Crystal	Symmetry	System	Functional	Remark	Isotropic hyperfine coupling constant of ¹⁷⁷Hf [MHz]	¹⁷⁷Hf dipolar HFC A_dip (A∥ = A_iso + 2A_dip) [MHz]
HfO2	Pca21	C on O's site next to Ti on Hf's site, charge +1, spin 1/2, on the O site with 3 Hf at a mean 2.10 Å, about C1 symmetry, nucleus: Hf with 7 O at 2.04 to 2.42 Å, 3.23 Å from the atom with the most spin	DD-PBE0 on HSE06 geometries	hardly checked against measurements for such a metal; this charge is never the stable one; the electron may be partly the host's own; the isotropic part lacks core polarization	24.9	1.45